First-principles data

We ran HSE06 on Fe2YbGe2 [#139] (spins alternating (001) planes) (remark: doubtful) and found that its DOS near E_F (about ±0.4 eV) is 0.459 states/eV per atom.
We ran v2-sregTM on In5La4Se13 [#55] (on the lattice of La4In5S13) and found that its DOS near E_F (about ±0.4 eV) is 0.157 states/eV per atom.
We ran TM on Fe3B [#62] and found that its DOS near E_F (about ±0.4 eV) is 0.821 states/eV per atom, its spin polarisation in the vicinity of the Fermi level is -10.93 % and its largest local spin magnetic moment μ_spin is 2.239 μB.
We ran LDA on Pd11Zr9 [#87] (at 16 GPa) and found that its DOS near E_F (about ±0.4 eV) is 0.864 states/eV per atom.
When Ti2NbSi3C6 [#156] is calculated with PBEsol, the DOS near E_F (about ±0.4 eV) is 0.251 states/eV per atom.
We ran r2SCAN on Al3Ta5 [#140] (remark: doubtful: the average over energy may be far from the value at the Fermi level itself, and can even change the other way) and found that its DOS near E_F (about ±0.4 eV) is 0.615 states/eV per atom.
We ran PBEsol on Ni3AuIn5Sn3 [Cm] and found that its DOS near E_F (about ±0.4 eV) is 0.384 states/eV per atom.
We ran PBEsol+SOC on Al6PtCo3Ru2 [#123] and found that its DOS near E_F (about ±0.4 eV) is 0.551 states/eV per atom, its largest local spin magnetic moment μ_spin is 0.252 μB and its largest magnitude of the atomic orbital moment μ_L is 0.011 μB.
We ran r2SCAN on Ga2Al4Au3La3 [#8] (+1.8% shear strain between [001] and [010]) and found that its DOS near E_F (about ±0.4 eV) is 0.478 states/eV per atom, its E_strained − E_unstrained is 0.558 meV atom⁻¹ and its stress in shear is 0.460 GPa.
We ran HSE06 on Co4Ta3Ge2Si2 [#71] and found that its DOS near E_F (about ±0.4 eV) is 0.294 states/eV per atom.
We ran LDA on GaNi2Mg [#221] and found that its DOS near E_F (about ±0.4 eV) is 0.547 states/eV per atom.
When Ruddlesden–Popper V2Sr3O7 (at 4.5 GPa) is calculated with WC, the DOS near E_F (about ±0.4 eV) is 0.308 states/eV per atom, the spin polarisation in the vicinity of the Fermi level is 3.38 % and the largest local spin magnetic moment μ_spin is 0.086 μB.